DFT results

Task: estimate the r2SCAN meta-GGA result for an extra O atom in amorphous Ta39Al14N47 (mean over cells, without zero-point energy) (remark: not checked against measurements; a most stable site has a host atom moved to another place, and a lower one may have been missed; a lower path may have been missed; an unconverged hop may be higher; the glass itself settled at a site, which makes this unsure; for H in metallic glasses such barriers are mostly above the measured ones; a learned potential made the glass).
Answer: activation energy of diffusion 2.66 eV

Task: estimate the RPBE on rescaled r²SCAN geometries result for an excess nitrogen atom in a-W2C (in one cell, at the highest saddle of the easiest endless path, with nearby atoms W 2.04, W 2.05, W 2.07, W 2.32, W 2.37, W 2.56 Å away, without zero-point energy) (remark: not checked against measurements; a most stable site has a host atom moved to another place, and a lower one may have been missed; for H in metallic glasses such barriers are mostly above the measured ones; a learned potential made the glass).
Answer: activation energy of diffusion 2.91 eV

Q: What does RPBE on rescaled r²SCAN geometries give for an extra O atom in amorphous W39Si23N38 (in one cell, at the highest saddle of the easiest endless path, with nearby atoms Si 1.70, Si 1.81, N 2.34 Å away, without zero-point energy) (remark: not checked against measurements; a most stable site has a host atom moved to another place, and a lower one may have been missed; for H in metallic glasses such barriers are mostly above the measured ones; a learned potential made the glass)?
A: The activation energy of diffusion is 2.86 eV.

Task: estimate the PBEsol on rescaled r²SCAN geometries result for an excess carbon atom in a-TiN (average over simulation cells, zero-point energy not included) (remark: not checked against measurements; a site's energy may be too low, if the glass itself settled; a most stable site has a host atom moved to another place, and a lower one may have been missed; leaves out a cell with no converged saddle; for H in metallic glasses such barriers are mostly above the measured ones; a learned potential made the glass).
Answer: activation energy of diffusion 3.47 eV

Q: What does r2SCAN meta-GGA give for an excess fluorine atom in a-Ta75Si25 (one cell, maximum saddle on the easiest long-range path, surrounding Ta at 2.14, 2.17, 2.29, 2.31 Å, zero-point energy excluded) (remark: not checked against measurements; a most stable site has a host atom moved to another place, and a lower one may have been missed; for H in metallic glasses such barriers are mostly above the measured ones; a learned potential made the glass)?
A: The activation energy of diffusion is 1.69 eV.